PBEsol on rescaled r2SCAN geometries run on Al in Fm3̄m, no. 225, Ti_Al-N_i pair, 108-site supercell, 1.92 Å apart, sharing 3 host neighbours, N beside 3 Al (remark: not checked against measurements; takes r2SCAN's k-mesh correction, which is too large for this functional; the interaction reaches far, so further shells and periodic images may matter) finished: binding energy (positive if they attract) = -0.114 eV
rev-vdW-DF2 on r2SCAN+rVV10 geometries run on one Rh atom on free-standing monolayer 1H-MoS2 with one S vacancy in the upper face, at 4% biaxial tension (remark: the same calculation in r2SCAN+rVV10 missed its lab check) finished: binding energy (at its deepest site, against the free atom, positive if bound) = 5.36 eV, energy relative to the free atom (at the transition state for passing through) = -2.62 eV, energy relative to an adatom on the pristine sheet (at its deepest site) = -1.80 eV, energy relative to an adatom on the pristine sheet (at the transition state for passing through) = 0.94 eV
rev-vdW-DF2 on r2SCAN+rVV10 geometries run on single Au atom on unsupported 1H-phase WS₂ monolayer with one W atom removed (remark: the same calculation in r2SCAN+rVV10 missed its lab check) finished: binding energy (at its deepest site, against the free atom, positive if bound) = 3.21 eV, energy relative to an adatom on the pristine sheet (at its deepest site) = -2.39 eV
r2SCAN+rVV10 run on one Cr atom on free-standing monolayer 1H-MoSe2 with O in place of one Se of the upper face (remark: this method missed its lab check) finished: binding energy (at its deepest site, against the free atom, positive if bound) = 1.44 eV, energy relative to the free atom (at the transition state for passing through) = 0.71 eV, energy relative to bulk Cr (at its deepest site) = 2.31 eV, energy relative to bulk Cr (at the transition state for passing through) = 4.46 eV, energy relative to an adatom on the pristine sheet (at its deepest site) = -0.28 eV, energy relative to an adatom on the pristine sheet (at the transition state for passing through) = 1.87 eV